crystal & system & method & nearest-neighbor Ru-W distance (shortest) [Å] & net Bader charge of the Ru solute atom [e] & segregation-induced normal expansion of the grain boundary, relative to the undecorated boundary [Å] \\
\hline
Ru-decorated Σ5 (310)[001] symmetric tilt grain boundary in bcc W & occupying W lattice sites, 1.26 solutes per nm² & r2SCAN & 2.52 & -0.76 & -0.02 \\